Simulation summary

Calculations on Ir4MnLa2As3 (P-4m2) with MGGAC (remark: not the ground state) yield a computed Eg of 0.00 eV.
With PBEsol, we obtain for PtIrLaSi2 (P4/nmm) a volume per atom of 17.5 Å3/atom.
Calculations on AlTaHf (P63/mmc) with mBEEF yield a N(E) within ~0.2 eV of EF of 0.376 states/eV per atom.
Calculations on Pb2SnSi13 (P-42m) (under biaxial strain of -1.2% in the (001) plane) with PET-MAD-S 1.6 (machine-learned potential) yield a strain energy of 2.471 meV per atom and an avg. in-plane stress (+ = tension) of -1.444 GPa.